| compound | symmetry | system | method | remark | ¹⁷O isotropic hyperfine coupling constant [MHz] | electron–nuclear dipolar coupling constant T for ¹⁷O (A∥ = A_iso + 2T) [MHz] | eQV_zz/h at the ¹⁷O nucleus [MHz] | local spin population from Voronoi analysis [electrons] |
|---|---|---|---|---|---|---|---|---|
| orthorhombic HfO2 (hafnium oxide) | Pca2_1 | Ti incorporated on the Hf sublattice next to interstitial O, charge +1, spin 1/2, about C1 symmetry, nucleus: O with 1 Ti at 1.99 Å and 2 Hf at 2.09 to 2.12 Å, 3.34 Å from the atom with the most spin | DD-PBE0 on HSE06 geometries | this charge is never the stable one; the electron may be partly the host's own | -3.79 | -3.70 | -2.47 | 0.021 |